DFT results

Calculations on interstitial Li in 4H-SiC (P63mc) (4H polytype, charge +1, no free-carrier scattering, 1e20 defects/cm³, averaged over directions) with r2SCAN + T-matrix and Boltzmann transport (remark: this method missed its lab check on dopants that give free carriers; the defect's scattering is probably a little low) yield a lattice thermal conductivity at 200 K of 717 W/(m K), a lattice thermal conductivity at 400 K of 232 W/(m K) and a lattice thermal conductivity at 600 K of 139 W/(m K).